Simulation summary

We ran harmonic transition-state theory on r2SCAN+rVV10//rev-vdW-DF2 on the reaction CH2CHO* → CH2CO* + H* on Ru(0001) (remark: the same calculation in rev-vdW-DF2 missed its lab check on barriers) and found that its log10(k<sub>1</sub>/s⁻¹), forward step, T = 200 °C is 12.3, its log10(k<sub>1</sub>/s⁻¹), forward step, T = 300 °C is 12.5, its log10(k<sub>1</sub>/s⁻¹), forward step, T = 400 °C is 12.6 and its base-10 logarithm of the per-site reverse rate constant in s⁻¹ at 300 °C and unit coverages is 8.5.
When the reaction MoO2Cl2* + SiH3* → MoO2Cl* + SiH3Cl* on Mo(321) is calculated with harmonic transition-state theory on rev-vdW-DF2 (remark: this method missed its lab check on barriers; only an estimate, as no saddle converged; further bonds break past the saddle), the log10 of the forward rate constant in s⁻¹ at 200 °C, per site at unit coverages is -4.0, the log10 of the forward rate constant in s⁻¹ at 300 °C, per site at unit coverages is -0.8, the log10 of the forward rate constant in s⁻¹ at 400 °C, per site at unit coverages is 1.5 and the base-10 logarithm of the per-site reverse rate constant in s⁻¹ at 300 °C and unit coverages is 8.9.
When SiCl<sub>2</sub>F(a) → SiCl<sub>2</sub>(a) + F(a) on the Si-terminated (112) face of the tetragonal polymorph of MoSi<sub>2</sub> is calculated with harmonic transition-state theory on RPBE//rev-vdW-DF2 (remark: the saddle has no imaginary mode on a rigid slab), the log10(k<sub>1</sub>/s⁻¹), forward step, T = 200 °C is 4.3, the log10(k<sub>1</sub>/s⁻¹), forward step, T = 300 °C is 5.7, the log10(k<sub>1</sub>/s⁻¹), forward step, T = 400 °C is 6.6 and the base-10 logarithm of the per-site reverse rate constant in s⁻¹ at 300 °C and unit coverages is 5.7.
We ran harmonic transition-state theory on optB88-vdW//rev-vdW-DF2 on the reaction Rh(acac)* → Rh(CH3C(O)CHC(CH2)O)* + H* on Rh(211) (acac: acetylacetonate) (remark: the same calculation in rev-vdW-DF2 missed its lab check on barriers) and found that its log10(k<sub>1</sub>/s⁻¹), forward step, T = 200 °C is 8.6, its log10(k<sub>1</sub>/s⁻¹), forward step, T = 300 °C is 9.3, its log10(k<sub>1</sub>/s⁻¹), forward step, T = 400 °C is 9.8 and its base-10 logarithm of the per-site reverse rate constant in s⁻¹ at 300 °C and unit coverages is 4.5.
When the reaction CHCHCHCHC* → CHCHCHCH* + C* on Si-terminated C54-TiSi2(111) is calculated with harmonic transition-state theory on r2SCAN+rVV10//rev-vdW-DF2 (remark: the same calculation in rev-vdW-DF2 missed its lab check on barriers; the surface itself rearranges), the log10(k<sub>1</sub>/s⁻¹), forward step, T = 200 °C is 2.4, the log10(k<sub>1</sub>/s⁻¹), forward step, T = 300 °C is 4.2, the log10(k<sub>1</sub>/s⁻¹), forward step, T = 400 °C is 5.4 and the base-10 logarithm of the per-site reverse rate constant in s⁻¹ at 300 °C and unit coverages is 5.9.
We ran harmonic transition-state theory on r2SCAN+rVV10//rev-vdW-DF2 on SiHF<sub>3</sub>* dissociation to SiF<sub>3</sub>* + H* at the (111) surface of iridium (remark: the same calculation in rev-vdW-DF2 missed its lab check on barriers; the path may rise further; it probably has a faster way to split; only an estimate, as no saddle converged) and found that its log10(k<sub>1</sub>/s⁻¹), forward step, T = 200 °C is 12.1, its log10(k<sub>1</sub>/s⁻¹), forward step, T = 300 °C is 12.1, its log10(k<sub>1</sub>/s⁻¹), forward step, T = 400 °C is 12.1, its base-10 logarithm of the per-site reverse rate constant in s⁻¹ at 300 °C and unit coverages is -2.7 and its log10 of the reaction probability per incident gas molecule at 300 °C is -0.5.
When the reaction of adsorbed AlH<sub>3</sub>Br with adsorbed TiBr<sub>3</sub> to give adsorbed TiHBr<sub>3</sub> and adsorbed AlH<sub>2</sub>Br on Al-terminated γ-TiAl(110) is calculated with harmonic transition-state theory on RPBE//rev-vdW-DF2 (remark: a bond is so stretched that an adsorbate may be little more than its pieces; may include the slab's own magnetism; further bonds break past the saddle), the log10 of the forward rate constant in s⁻¹ at 200 °C, per site at unit coverages is 10.1, the log10 of the forward rate constant in s⁻¹ at 300 °C, per site at unit coverages is 10.6 and the log10 of the forward rate constant in s⁻¹ at 400 °C, per site at unit coverages is 10.9.
We ran harmonic transition-state theory on optB88-vdW//rev-vdW-DF2 on the reaction TiCpCl2* + Al(CH3)2Cl2* → Ti(CH3)CpCl2* + Al(CH3)Cl2* on Al-terminated Al3Ti(110) (remark: the same calculation in rev-vdW-DF2 missed its lab check on barriers; only an estimate, as no saddle converged; further bonds break past the saddle) and found that its log10 of the forward rate constant in s⁻¹ at 200 °C, per site at unit coverages is -8.1, its log10 of the forward rate constant in s⁻¹ at 300 °C, per site at unit coverages is -4.7, its log10 of the forward rate constant in s⁻¹ at 400 °C, per site at unit coverages is -2.2 and its base-10 logarithm of the per-site reverse rate constant in s⁻¹ at 300 °C and unit coverages is -0.3.